| compound | system | method | remark | energy difference from the polar Pca2_1 phase, E − E(Pca2_1) [meV per formula unit] |
|---|---|---|---|---|
| Sb-doped m-ZrO$_2$ (P21/c), 12.5 cat% Sb, with 3.12% compensating O vacancies | stress-free, one quasi-random Zr28Sb4O62 cell | DFT (PBEsol) | not checked against measurements | -28.1 |
| monoclinic (P21/c) HfO2 with Lu on 3.12% of the cation sites and Ta on 3.12% of the cation sites | stress-free, one quasi-random Hf30LuTaO64 cell | r2SCAN meta-GGA | not checked against measurements | -59.6 |